First-principles data

[detailed balance with unit sticking on rev-vdW-DF2] SiO(ads) on RhAl(110) with Al/Rh termination (remark: this method missed its lab check on binding energies): base-10 logarithm of the desorption rate constant in s⁻¹ at 200 °C = -12.3, base-10 logarithm of the desorption rate constant in s⁻¹ at 300 °C = -7.2, base-10 logarithm of the desorption rate constant in s⁻¹ at 400 °C = -3.7
[r2SCAN+rVV10 with HSE06 band edges] monoclinic As₂Se₃ (P2₁/c), Br substituting for Se, Wyckoff position 4e, coordinated by 2 As at 2.43 Å on average (remark: this method missed its lab check): (+/0) CTL above the VBM = 1.00 eV, (+/0) CTL below the CBM = 0.99 eV, (0/-) CTL above the VBM = 1.31 eV, (0/-) CTL below the CBM = 0.69 eV